Computed values

## amorphous Ga-Zn mixed oxide with a molar Ga-to-Zn ratio of 1:1, H atom (neighbours Zn at 1.68 Å (which has 3 O), Zn at 1.72 Å (3 O); nearest O at 2.60 and 2.82 Å) at an O vacancy holding one H (charge 0; as H on metal; the missing O was bonded to 1 Ga and 3 Zn; nearest metals Zn at 1.9 Å, Zn at 2.1 Å, Ga at 2.1 Å, Zn at 3.0 Å and Ga at 3.3 Å)
HSE06 on r2SCAN geometries results
remark: not checked against measurements; a learned potential made the glass; the structure isn't a minimum in HSE06; it may ionize in a larger cell; this form is never the stable one in HSE06
¹H a_iso: 11.4 MHz
¹H hyperfine interaction along the principal axis of weakest coupling: 9.9 MHz
intermediate-magnitude principal value of the ¹H hyperfine tensor: 10.0 MHz
A_max(¹H) (hyperfine principal value of largest magnitude): 14.4 MHz